Simulation summary

Compound & Symmetry & Case & Functional & Result \\
\hline
HfNb$_2$Mo & Immm, no. 71 & (015) surface & r2SCAN meta-GGA & electron work function 3.85 eV \\
SrTeO4 & Pbcn & - & r2SCAN meta-GGA & formation enthalpy -1.99 eV per atom \\
Sr$_2$Bi & I4/mmm, no. 139 & (001) surface & r2SCAN+rVV10 & surface energy per unit area 0.52 J/m^2 \\
G-phase Nb$_6$Co$_{16}$Ge$_7$ & - & - & r2SCAN meta-GGA & net spin moment 0.00 Bohr magnetons per atom \\